At the DFT-LDA level, BaSrF2Cl2 [#74] (remark: doubtful: it includes the strain energy of another functional's geometry) shows an E_mix (ref. BaFCl and SrFCl, both P4/nmm) of 14.51 meV atom⁻¹. According to r2SCAN meta-GGA, cubic perovskite BTO has a formation enthalpy of -3.43 eV atom⁻¹. Experiment gives BaTiO3 (P4mm) a formation enthalpy of -1647 kJ/mol (298 K). According to DFT-LDA, a two-dimensional (2D) nanosheet of Hf2TiSnS8 [#10] (2 monolayers) has an electron affinity (EA) of 6.23 eV. According to DFT-LDA, InGaAl4N6 [R3] (remark: doubtful: it includes the strain energy of another functional's geometry) has an E_mix (ref. GaAl2N3 and InAl2N3, both R3) of -1.215 meV atom⁻¹.